{"formula": "vitreous Y2Si2O7", "case": "reaction Y-O + NH3 → Y-NH2 + H-O of one molecule with one Y-O bond, at one 2.39 Å bond picked for a low transition state, with the attacked Y bonded to 8 O, and the leaving O to 1 Si and 2 Y at angles of 92° and 112° to the bond, at the transition state", "xc": "r²SCAN+rVV10", "remark": "a learned potential made the glass; other bonds change too", "Bader charge of the attacked Y [e]": 2.27, "Bader charge of the leaving O [e]": -1.51, "Bader charge of the molecule's N [e]": -1.47, "Bader charge of the transferred H [e]": 0.61}
{"formula": "MgZnO2 (Pmc21) with Mo on 3.12% of the Mg sites (6.6×10²⁰ cm⁻³)", "case": "ordered alloy, periodic array of neutral dopants, at the undoped r2SCAN lattice, site symmetry 1, no spin-orbit coupling", "xc": "LAK on r²SCAN geometries", "remark": "not checked against measurements; another form is close in energy, and other methods may prefer it", "share of the conduction band edge on Mo [%]": 12, "spin splitting of the conduction band edge (minority minus majority) [eV]": -0.044}
{"formula": "fluorinated wurtzite ZnO(10-10) slab, 11.9 F per nm²", "case": "Hf atom (bonded to 4 Cl, and to O and F of the surface) of intact adsorbed HfCl4, coverage 0.75 per nm²", "xc": "r²SCAN ΔSCF on r²SCAN+rVV10 geometries", "remark": "its lab check passed, but had no case like this; the surface is metastable, as it has a lower form; its calibration, in a metal, may not carry over; at best metastable, as a reacted form is lower; a bond of the surface opens; less sure for a transition metal in a compound", "core-level Hf 4f7/2 binding energy (from the vacuum level of the adsorbate-free surface, calibrated to one measured line) [eV]": 24.06}
{"formula": "amorphous indium zinc oxide with an atomic In:Zn ratio of 2:1", "case": "In atom (bonded to 5 O; to 6 O without the defect; 3.81 Å from the defect) at an O vacancy holding one H (charge +1; as H on metal; the missing O was bonded to 2 In and 2 Zn; nearest metals Zn at 1.8 Å, Zn at 2.0 Å, In at 2.1 Å, In at 3.0 Å and In at 3.7 Å)", "xc": "DFT-r2SCAN", "remark": "not checked against measurements; a learned potential made the glass; includes a lasting rearrangement of the glass; without the cell's charged background, about 0.2 eV higher per unit of positive charge; with the core hole its sign may differ", "initial-state In 1s binding-energy shift (relative to its element's mean in the defect-free film) [eV]": -0.07, "initial-state In 1s binding-energy shift (relative to the same atom without the defect) [eV]": 0.21}
{"formula": "P(CH3)3 adsorbed on Al/Cu-terminated η2-CuAl (001) (b < c < a axis convention)", "xc": "RPBE//rev-vdW-DF2", "remark": "the same calculation in rev-vdW-DF2 missed its lab check on binding energies", "harmonic free energy of adsorption at 10 Pa (200 °C) [eV]": 0.62, "harmonic free energy of adsorption at 10 Pa (300 °C) [eV]": 0.86, "harmonic free energy of adsorption at 10 Pa (400 °C) [eV]": 1.10}
{"formula": "Al(CH3)2F adsorbed on Al-terminated D023-ZrAl3(110)", "xc": "r²SCAN+rVV10//rev-vdW-DF2", "remark": "the same calculation in rev-vdW-DF2 missed its lab check on binding energies; some starts fell apart, so it may be short-lived", "harmonic free energy of adsorption at 10 Pa (200 °C) [eV]": -0.39, "harmonic free energy of adsorption at 10 Pa (300 °C) [eV]": -0.10, "harmonic free energy of adsorption at 10 Pa (400 °C) [eV]": 0.18}
{"formula": "aqueous conversion of [Sn(NH2OH)(OH)(H2O)2]⁺ (seesaw, singlet, ligand bound by 1 O on N, protonated at amine N) to [Sn(NH2OH)(OH)(H2O)3]⁺ (square pyramidal, singlet, ligand bound by 1 O on N, protonated at amine N)", "case": "balanced by liquid water; ligand, in any protonation state: hydroxylamine", "xc": "ωB97M-V/SMD//B3LYP-D4 with 12 explicit outer waters and a learned potential's vibrations", "remark": "not checked against measurements; unsure by about 10 kJ/mol", "standard Gibbs energy change at 25 °C [kJ/mol]": 3.0}
{"formula": "cubic Y2O3", "sg": "Ia-3", "case": "titanium replacing yttrium (Ti_Y), charge 0, spin 1/2, on the Y site with 6 O at a mean 2.28 Å, about S6 symmetry, nucleus: Ti with 6 O at 2.14 to 2.16 Å, part of the defect and with the most spin", "xc": "PBEsol on HSE06 geometries", "net spin on the atom (in its Voronoi cell) [electrons]": 0.846}